At the DD-r2SCANH with spin-orbit coupling level, Ba2GeI6 (P31m) shows a difference between the lowest direct and fundamental band gaps (E_dir − Eg) in DD-r2SCANH of 0.35 eV.
At the DD-r2SCANH with spin-orbit coupling level, GaCsTeSe (C2/m) shows a difference between the lowest direct and fundamental band gaps (E_dir − Eg) in DD-r2SCANH of 0.46 eV.